{"formula": "Ti6ZnAs2(10-10) surface", "sg": "P-62m", "case": "thickness t = 5.9 Å", "xc": "r2SCAN", "work function [eV]": 3.91}
{"formula": "Fe2Co2Ge", "case": "(0001) film, thickness ≈ 12 Å, indices referred to the ordered cell", "xc": "r2SCAN", "work function [eV]": 4.02}
{"formula": "CrCu8(001) surface", "sg": "I4/mmm", "case": "thickness t = 5.4 Å", "xc": "r2SCAN", "work function [eV]": 4.51}
{"formula": "Ti2CrIr(110) surface", "sg": "Fm-3m", "case": "thickness t = 4.3 Å", "xc": "r2SCAN+rVV10", "work function [eV]": 4.45}
{"formula": "MgNiIn(100) surface", "sg": "Pnma", "case": "thickness t = 12.8 Å", "xc": "HSE06", "work function [eV]": 3.98}
{"formula": "LaCu2F6(110) surface", "sg": "C2/m", "case": "thickness t = 11.1 Å", "xc": "r2SCAN", "work function [eV]": 4.66}
{"formula": "MgHfPt2Sb2", "sg": "I-42d", "case": "(110) surface, 6.7 Å film", "xc": "r2SCAN", "work function [eV]": 4.28}
{"formula": "Y3Zn2Ga(10-10) surface", "sg": "P-3m1", "case": "thickness t = 8.6 Å", "xc": "r2SCAN", "work function [eV]": 3.50}
{"formula": "Hf3Fe2In", "sg": "P4/mmm", "case": "(101) surface, 11.7 Å film", "xc": "r2SCAN", "work function [eV]": 3.67}
{"formula": "FeCo5Ga4(110) surface", "sg": "P4/mmm", "case": "thickness t = 6.0 Å", "xc": "r2SCAN", "remark": "doubtful", "work function [eV]": 4.76}
{"formula": "Ti5O2(001) surface", "sg": "C2/c", "case": "thickness t = 10.7 Å", "xc": "LDA", "work function [eV]": 3.02}
{"formula": "Nb3W4Mo4", "case": "(100) film, thickness ≈ 14 Å, indices referred to the ordered cell", "xc": "HISS", "work function [eV]": 4.47}